Calculated properties

| Compound | Symmetry | Case | Method | Remark | Result | measured |
|---|---|---|---|---|---|---|
| orthorhombic ClF₃PdRb₂ | Amm2 | shear strain of +6.75% between the [001] and [010] directions | DFT-HSE06 | - | computed band-gap energy 3.71 eV | - |
| orthorhombic AgAu | Pmma | - | DFT-PBEsol | - | volume 16.8 Å^3/atom | - |
| tetragonal silicon carbide | P4₂/mnm | - | GW (G₀W₀@r2SCAN) | - | computed band-gap energy 3.12 eV | SiC (6H, P63mc): band gap 3.02 eV (298 K) |
| ZrRhNiCu | Pmmm | +1.5% uniaxial strain along [001] | DFT-r2SCAN | - | longest Rh–X distance (X = first-shell neighbor) 2.803 Å; average transverse strain -0.457 % | - |
| Ba3SrAsSe2I | Pm | - | DFT-r2SCAN | - | volume 37.5 Å^3/atom | - |
| trigonal AsGa₃InN₃ | P3m1 | in the unit cell of InAl₃N₃As | PET-OMAD-S (machine-learned potential) | without LO-TO splitting | highest-frequency Γ mode without LO–TO splitting 655 cm^-1 | - |
| tetragonal MgO₃Zn₂ | I4/mmm | - | DFT-PBEsol | without LO-TO splitting | highest-frequency Γ mode without LO–TO splitting 514 cm^-1 | - |
| Mg3Hf3NiPd5 | Cmm2 | at 8 GPa | DFT-r2SCAN | - | N(E) within ~0.4 eV of EF 0.543 states/eV per atom | - |